* Sn$_2$PTeSe$_3$ (space group No. 5): vdW-DF-C09 (remark: doubtful: it includes the strain energy of another functional's geometry) formation enthalpy -0.2 eV atom⁻¹
* HoGa2 (space group Fd-3m): DFT (r2SCAN) (remark: doubtful: the cells may be in different spin or electronic states, so their differences needn't come from the stated change) magnetic moment per atom 1.2 μB per atom